DFT results

[r2SCAN+rVV10] Al(CH3)2(OCH(CH3)2) adsorbed on clean Al(111), adsorbed without dissociation, 0.91/nm²: surface preparation energy (distortion to the adsorption geometry) = 0.15 eV, adsorbate distortion energy = 0.95 eV, interaction energy between the distorted adsorbate and distorted surface = -2.69 eV, nonlocal dispersion contribution to the adsorption energy = -0.47 eV
[r2SCAN+rVV10] Sn(NMe2)4 adsorbed on bare bixbyite Y2O3(111), adsorbed without dissociation, 0.52/nm²: surface preparation energy (distortion to the adsorption geometry) = 0.79 eV, adsorbate distortion energy = 1.99 eV, interaction energy between the distorted adsorbate and distorted surface = -5.65 eV, nonlocal dispersion contribution to the adsorption energy = -0.95 eV
[r2SCAN+rVV10] SiH₂Cl₂ adsorbed on Ge(110)-(1×1)-H with monolayer H termination of the top Ge atoms, adsorbed without dissociation, 0.74/nm²: surface preparation energy (distortion to the adsorption geometry) = 0.00 eV, adsorbate distortion energy = 0.00 eV, interaction energy between the distorted adsorbate and distorted surface = -0.27 eV, nonlocal dispersion contribution to the adsorption energy = -0.19 eV, zero-point vibrational energy difference upon adsorption = 0.01 eV, maximum harmonic frequency of the adsorbate = 2279 cm-1
[r2SCAN+rVV10] CCTBA adsorbed on bare Pt(111), adsorbed without dissociation, 0.94/nm² (remark: the program warned about an electronic state; partly dissociated, with a bond stretched by over 18%; at best metastable, as a reacted form is lower in r2SCAN+rVV10): surface preparation energy (distortion to the adsorption geometry) = 0.67 eV, adsorbate distortion energy = 6.95 eV, interaction energy between the distorted adsorbate and distorted surface = -13.23 eV, nonlocal dispersion contribution to the adsorption energy = -1.65 eV
[r2SCAN+rVV10] SiMe4 adsorbed on bare bixbyite In2O3(111), adsorbed without dissociation, 0.56/nm²: surface preparation energy (distortion to the adsorption geometry) = 0.01 eV, adsorbate distortion energy = 0.02 eV, interaction energy between the distorted adsorbate and distorted surface = -0.76 eV, nonlocal dispersion contribution to the adsorption energy = -0.38 eV
[r2SCAN+rVV10] SiF2 adsorbed on bare cubic TaN(100), distorted, coverage 0.65 per nm², intact (remark: the thin slab distorts; the surface is metastable, as it has a lower form; a bond of the surface opens): surface preparation energy (distortion to the adsorption geometry) = 2.33 eV, adsorbate distortion energy = 0.10 eV, interaction energy between the distorted adsorbate and distorted surface = -7.47 eV, nonlocal dispersion contribution to the adsorption energy = -0.22 eV, zero-point vibrational energy difference upon adsorption = 0.11 eV, maximum harmonic frequency of the adsorbate = 1058 cm-1
[r2SCAN+rVV10] Hf(NMe2)4 adsorbed on AlN(0001), with OH on three in four of the top Al atoms and H2O on the rest, adsorbed without dissociation, 1.00/nm² (remark: the slab has an unscreened polarization field; the surface is metastable, as it has a lower form; at best metastable, as a reacted form is lower in r2SCAN+rVV10): surface preparation energy (distortion to the adsorption geometry) = 0.65 eV, adsorbate distortion energy = 1.04 eV, interaction energy between the distorted adsorbate and distorted surface = -2.84 eV, nonlocal dispersion contribution to the adsorption energy = -0.90 eV
[r2SCAN+rVV10] MeOH adsorbed on bare anatase TiO2(001), adsorbed without dissociation, 0.78/nm² (remark: the real surface's reconstruction is left out; the surface is metastable, as it has a lower form; at best metastable, as a reacted form is lower in r2SCAN+rVV10): surface preparation energy (distortion to the adsorption geometry) = 0.19 eV, adsorbate distortion energy = 0.05 eV, interaction energy between the distorted adsorbate and distorted surface = -1.35 eV, nonlocal dispersion contribution to the adsorption energy = -0.18 eV, zero-point vibrational energy difference upon adsorption = 0.08 eV, maximum harmonic frequency of the adsorbate = 3768 cm-1
[r2SCAN+rVV10] NH₂ on clean amorphous HfO₂, adsorbed without dissociation, 0.84/nm² (remark: one small patch, and a learned potential made the glass): surface preparation energy (distortion to the adsorption geometry) = 0.28 eV, adsorbate distortion energy = 0.04 eV, interaction energy between the distorted adsorbate and distorted surface = -2.12 eV, nonlocal dispersion contribution to the adsorption energy = -0.15 eV, zero-point vibrational energy difference upon adsorption = 0.16 eV, maximum harmonic frequency of the adsorbate = 3572 cm-1
[r2SCAN+rVV10] Mo(C₆H₆)₂ adsorbed on the bare (110) facet of Mo, adsorbed without dissociation, 0.89/nm² (remark: partly dissociated, with a bond stretched by over 18%): surface preparation energy (distortion to the adsorption geometry) = 0.69 eV, adsorbate distortion energy = 10.39 eV, interaction energy between the distorted adsorbate and distorted surface = -15.68 eV